Computed values

## Cu2Ga2Te3S (C2)
HSE06 results
volume: 25.2 A^3/atom

## In4GeSe8 (R3m)
HSEsol results
volume: 25.8 A^3/atom

## RhSbS (P2_13)
HSE06+D3 results
volume: 17.5 A^3/atom

## sodium copper oxide Na2CuO2 (Immm)
r2SCAN results
volume: 12.9 A^3/atom